DFT results

1. orthorhombic Ag$_{12}$CuAu (No. 65): GFN1-xTB (tight binding) energy of mixing from Ag6Cu and Ag6Au in the I4/mmm structure 4.387 meV/atom